Computed values

[r2SCAN meta-GGA] Sc4Pt3Cu (Pm): absorption cross section per particle volume (C_abs/V) for a small sphere immersed in water, 400 to 700 nm = 17 μm²/μm³, absorption cross section per particle volume (C_abs/V) for a small sphere immersed in water, 700 to 1350 nm = 7.3 μm²/μm³
[r2SCAN meta-GGA] CaLaAu2 (Fm-3m): absorption cross section per particle volume (C_abs/V) for a small sphere immersed in water, 400 to 700 nm = 35 μm²/μm³, absorption cross section per particle volume (C_abs/V) for a small sphere immersed in water, 700 to 1350 nm = 7.6 μm²/μm³
[r2SCAN+rVV10] Au3Sn2Sb2 (C2/m): absorption cross section per particle volume (C_abs/V) for a small sphere immersed in water, 400 to 700 nm = 12 μm²/μm³, absorption cross section per particle volume (C_abs/V) for a small sphere immersed in water, 700 to 1350 nm = 3.1 μm²/μm³
[r2SCAN meta-GGA] Hf2AuGa2 (P4/mbm): absorption cross section per particle volume (C_abs/V) for a small sphere immersed in water, 400 to 700 nm = 11 μm²/μm³, absorption cross section per particle volume (C_abs/V) for a small sphere immersed in water, 700 to 1350 nm = 4.7 μm²/μm³
[r2SCAN meta-GGA] Nb4SnC2Te (P-6m2): absorption cross section per particle volume (C_abs/V) for a small sphere immersed in water, 400 to 700 nm = 16 μm²/μm³, absorption cross section per particle volume (C_abs/V) for a small sphere immersed in water, 700 to 1350 nm = 4.6 μm²/μm³
[r2SCAN meta-GGA] Ca2Pd3PtAs4 (P-4m2): absorption cross section per particle volume (C_abs/V) for a small sphere immersed in water, 400 to 700 nm = 29 μm²/μm³, absorption cross section per particle volume (C_abs/V) for a small sphere immersed in water, 700 to 1350 nm = 4.9 μm²/μm³
[r2SCAN meta-GGA] Y3Ga8Al3 (Immm): absorption cross section per particle volume (C_abs/V) for a small sphere immersed in water, 400 to 700 nm = 9.9 μm²/μm³, absorption cross section per particle volume (C_abs/V) for a small sphere immersed in water, 700 to 1350 nm = 3.1 μm²/μm³
[r2SCAN meta-GGA] SrRuPdAs2 (I-4m2): absorption cross section per particle volume (C_abs/V) for a small sphere immersed in water, 400 to 700 nm = 20 μm²/μm³, absorption cross section per particle volume (C_abs/V) for a small sphere immersed in water, 700 to 1350 nm = 9.1 μm²/μm³
[r2SCAN meta-GGA] Rh5Zn (C2/m): absorption cross section per particle volume (C_abs/V) for a small sphere immersed in water, 400 to 700 nm = 9.5 μm²/μm³, absorption cross section per particle volume (C_abs/V) for a small sphere immersed in water, 700 to 1350 nm = 1.7 μm²/μm³
[r2SCAN meta-GGA] La2NiSi3 (Fmmm): absorption cross section per particle volume (C_abs/V) for a small sphere immersed in water, 400 to 700 nm = 14 μm²/μm³, absorption cross section per particle volume (C_abs/V) for a small sphere immersed in water, 700 to 1350 nm = 5.1 μm²/μm³
[r2SCAN+rVV10] CaIn2Sb (I-4m2): absorption cross section per particle volume (C_abs/V) for a small sphere immersed in water, 400 to 700 nm = 12 μm²/μm³, absorption cross section per particle volume (C_abs/V) for a small sphere immersed in water, 700 to 1350 nm = 3.7 μm²/μm³
[r2SCAN meta-GGA] Ru5Ir (P-62m): absorption cross section per particle volume (C_abs/V) for a small sphere immersed in water, 400 to 700 nm = 5.4 μm²/μm³, absorption cross section per particle volume (C_abs/V) for a small sphere immersed in water, 700 to 1350 nm = 3.1 μm²/μm³